Calculations on a neutral Mo interstitial (Mo(i)) in MoP (molybdenum phosphide) in No. 38 (under +2% of biaxial strain in the (10-10) plane, 32-atom cell) with DFT (PBE) yield a density of states within about 0.4 eV of the Fermi level of 0.480 states/eV per atom.
Calculations on Ni2AuSn intermetallic in No. 123 with DFT (r2SCAN) yield a density of states within about 0.4 eV of the Fermi level of 0.569 states/eV per atom.
With optB88-vdW, we obtain for Ti-site vanadium in Ge2Si2TiW in No. 22 (16.7% V) a density of states within about 0.4 eV of the Fermi level of 0.408 states/eV per atom.
With DFT (LDA), we obtain for N-site P (P(N)) (site 2 of 2) in HfTi2N3 (hafnium titanium nitride) in No. 71 (16.7% P) a density of states within about 0.4 eV of the Fermi level of 0.427 states/eV per atom.